Calculated properties

[r²SCAN+rVV10] TiTaTe4 (P2/m): mean Bader basin volume (Ti) = 10.9 Å³, mean Bader basin volume (Ta) = 15.7 Å³, mean Bader basin volume (Te) = 35.4 Å³
[r2SCAN] rhombohedral CrMn3W2 (R-3m, no. 166): mean Bader basin volume (W) = 16.8 Å³, mean Bader basin volume (Cr) = 10.7 Å³, mean Bader basin volume (Mn) = 11.3 Å³